First-principles data

Within HSE06 on r²SCAN geometries, cleavage on the (10-11) plane of SiO2 (P3121) (α-quartz structure, a corrugated cut whose sides interlock by 0.76 Å, with O outermost on both sides) (remark: not checked against measurements; the slab may have begun to change phase, so it may depend on the thickness; the indices depend on the axes' setting, which may be turned 180° about c from the usual one) is found to have a relaxed work of separation W_sep in the 1×1 surface cell (both surfaces combined) of 2.18 J/m2.